Computed values

- B2 CoSi, Pb_Co defect, 1 in 16: GGA-PBEsol mean distance from the doped site to its 8 nearest neighbours 2.753 Å, change in volume per atom 10.90 %
- Be17Zr2 (R-3m), Y_Zr defect, 1 in 4: GGA-PBEsol density of states within about 0.4 eV of the Fermi level 0.165 states/eV per atom
- V2AlC MAX phase, Pd_Al defect, 1 in 8: r²SCAN lattice constant a 2.885 Å, lattice constant c 13.18 Å, mean distance from the doped site to its 12 nearest neighbours 2.826 Å, change in volume per atom 0.535 %
- Ti5Ge2Sb (I4/mcm), Ti_i⁰ defect, 32-atom cell: HSE density of states within about 0.4 eV of the Fermi level 0.619 states/eV per atom
- Li4BaAs2(10-11) surface (R-3m), 11.4 Å film: LAK electron affinity 1.72 eV
- Y2PtGa8 (P4/mmm), V_Ga⁰ defect (site 3 of 3), 33-atom cell, from the pure elements: HSE (remark: doubtful: it includes the strain energy of another functional's geometry) formation energy 0.72 eV
- PaP2 (P4/nmm), V_P⁰ defect (5-fold site), 24-atom cell, P-rich: LDA+SOC (remark: doubtful: it includes the strain energy of another functional's geometry) formation energy 3.35 eV
- Bi3SbSeTe5 (Imm2): SevenNet-0 (machine-learned potential) volume 33.2 Å³/atom
- IrFe4Ru4 (I4/mmm): r²SCAN net magnetic moment 1.24 μB/atom
- Nb2RuAl3(10-10) surface (P63/mmc), 4.5 Å film: r²SCAN surface energy 1.97 J/m2
- Ti3Sb(1 0 1) surface (I4/mcm), 11.6 Å film: r²SCAN density of states within about 0.2 eV of the Fermi level 0.951 states/eV per atom
- HfZrV4 (F-43m), v_Hf⁰ defect, 24-atom cell: HSEsol+SOC density of states within about 0.4 eV of the Fermi level 0.933 states/eV per atom
- Zr4SnSiGe2 (Cm): MS0 (remark: doubtful: it includes the strain energy of another functional's geometry) energy of mixing from Zr2SiGe and Zr2SnGe in the Pmc21 structure 8.081 meV/atom
- Ga2SnI6 (R3), sheet, 4 layers: r2SCAN+D3(BJ) (remark: doubtful) mean electron effective mass 0.62 m_e
- GdAgCu4 (F-43m), V_Cu⁰ defect, 24-atom cell, from the pure elements: HSE (remark: doubtful: it includes the strain energy of another functional's geometry) formation energy 0.85 eV
- BaLa2RuO6 (R-3): HSE calculated widest gap near the Fermi level 2.078 eV, calculated gap between filled and empty levels 2.078 eV, largest spin moment on one atom 1.408 μB